At the r2SCAN+SOC level, tetragonal CaLaSe2 [P4/mmm] shows a mean atomic volume of 27 Å³ per atom.

According to mBEEF, monoclinic K2Al2Se3S [Pm] (same cell size and shape as Rb2Al2Se3S) has a strong-absorption onset (α = 10 μm⁻¹) of 4.467 eV, an optical reflectivity at a wavelength of 589 nm of 10.50 %, an optical constant n at 589 nm of 1.959, an imaginary part of the refractive index at 589 nm of 0.000, an optical constant n at 193 nm of 2.575 and an imaginary part of the refractive index at 193 nm of 1.338.

According to r²SCAN, monoclinic KH2PO3Te [Cm] has a mean atomic volume of 16 Å³ per atom.

At the r²SCAN level, monoclinic CuNb13O33 [C2/m] (under biaxial strain of +1.5% in the (100) plane) shows a ΔE vs. the undeformed cell of 5.633 meV atom⁻¹ and an average of the two in-plane principal stresses (tension taken as positive) of 4.159 GPa.

At the r²SCAN level, orthorhombic PbCu3Te2Se2 [Fmm2] shows an E_f of -0.2 eV per atom.

According to r²SCAN, tetragonal TaMo3Ru10Co2 [I4/mmm] (at 10 gigapascals) has a mean atomic volume of 13 Å³ per atom.

At the r²SCAN level, monoclinic MgPbSn2Te4 [P2/m] shows a lattice constant a of 7.718 Å, a b of 4.476 Å, a c lattice constant of 7.772 Å, a crystal density of 6.420 g cm⁻³ and an avg. NN distance rNN of 3.113 Å.

At the r²SCAN level, rhombohedral IrCu6 [R-3m] shows a DOS near EF (about ±0.2 eV) of 0.380 states/eV per atom.